Calculations on hydrogen in an interstitial position (H_{i}) in boron nitride (BN) in F-43m (charge 0, C3v symmetry) with RPBE at r2SCAN's lattice yield a H–N bond length at the defect (96-site supercell, single k-point) of 1.043 Å and a H···N distance from the defect's H to the nearest acceptor it faces (96-site supercell, single k-point) of 2.051 Å.
Calculations on hydrogen in an interstitial position neighboring a nitrogen interstitial (H_{i}–N_{i}) in wurtzite aluminum nitride in P63mc (charge +1, C1 symmetry) with RPBE at r2SCAN's lattice yield a length of the defect's H-N bond of 1.041 Å and a H···A distance (A = nearest acceptor faced by the defect H, here N) of 2.038 Å.